Computed values

SnZn2K3F9 (P-3m1)
functional: r2SCAN meta-GGA
effective mass of electrons in the (001) plane: 0.80 m_e
me*[001]: 0.83 m_e

SnCuGd3S7 (P6_3)
functional: r2SCAN meta-GGA
effective mass of electrons in the (001) plane: 2.4 m_e
me*[001]: 0.52 m_e

RbNbO5AsCl (P4/nmm)
functional: r2SCAN meta-GGA
effective mass of electrons in the (001) plane: 2.3 m_e

MgSb2Se4 (C2/m)
functional: r2SCAN+rVV10
me*[001]: 0.13 m_e
electron effective mass along [010]: 0.16 m_e
electron effective mass perpendicular to the bc plane: 0.42 m_e

CoInGaO4 (Imma)
functional: r2SCAN+U
me*[001]: 0.26 m_e
electron m* (∥ a): 0.26 m_e
electron effective mass along [010]: 0.28 m_e

FeBrCl2 (Imma)
functional: r2SCAN+U+rVV10
electron m* (∥ a): 4.9 m_e
me*[001]: 6.8 m_e
electron effective mass along [010]: 29 m_e

SrSb2S4 (P2_1/c)
functional: r2SCAN+rVV10
electron effective mass along [010]: 1.5 m_e
electron effective mass me* at 2° from c: 2.6 m_e
me* at 2° from the (100) plane normal: 3.4 m_e

C11H15N5O3 (P-1)
functional: r2SCAN+rVV10
electron effective mass in a direction tilted 13 degrees from the a axis: 5.2 m_e
electron effective mass at 9° from the b axis: 12 m_e

EuBaLiO3 (Cmcm)
functional: r2SCAN meta-GGA
electron m* (∥ a): 4.1 m_e
electron effective mass along [010]: 7.9 m_e
me*[001]: 12 m_e

Cd5Se4S (P3m1)
functional: r2SCAN+rVV10
effective mass of electrons in the (001) plane: 0.12 m_e
me*[001]: 0.11 m_e

C16H16N4O6S2 (P-1)
functional: r2SCAN+rVV10
electron effective mass at 2° from the b axis: 2.1 m_e
electron effective mass in a direction tilted 4 degrees from the a axis: 12 m_e

Cs2Cd2SnTe4 (C2/m)
functional: r2SCAN+rVV10
electron effective mass in a direction tilted 4 degrees from the a axis: 0.21 m_e
electron effective mass along [010]: 0.41 m_e
electron effective mass at 4° from the normal to the ab plane: 8.5 m_e